Simulation summary

Calculations on the transition state of the gas-phase silylation PtCl2(CO)2 + SiHCl3 → Pt(SiCl3)Cl(CO)2 + HCl (singlet path, step 1 of 2) with ωB97X-D3(BJ) yield a Pt-Cl distance (bond that the reaction breaks) of 2.42 Å, a Pt-Cl Mayer bond order (bond that the reaction breaks) of 0.67, a H-Si distance (bond that the reaction breaks) of 1.63 Å, a H-Si Mayer bond order (bond that the reaction breaks) of 0.68, a Pt-Si distance (bond that the reaction forms) of 2.57 Å and a Pt-Si Mayer bond order (bond that the reaction forms) of 0.34.